Calculated properties

Al3InO4 (Amm2)
functional: B3PW91
remark: doubtful: the cell and its end members may not have kept one structure
mixing enthalpy with respect to I4/mmm InO and I4/mmm AlO: -15.73 meV atom⁻¹